Task: estimate the PBEsol ΔSCF on r²SCAN geometries result for a substitutional Zn impurity at the Sn site complexed with a substitutional Ta impurity at the Sn site in tetragonal rutile stannic oxide (charge -1, atom: Ta with 6 O at 1.88 to 2.10 Å, part of the defect) (remark: such values missed their lab check, which had only other elements; the frozen core may make Ta's shifts 10 to 20% too large).
Answer: core-level Ta 4f binding-energy shift (relative to Ta on Sn's site at charge +1) -1.13 eV